{"formula": "ordered K0.5Li0.5NbO3", "sg": "R32, no. 155", "case": "pressure: 16 GPa", "xc": "PBEsol", "volumetric strain [%]": -9.231}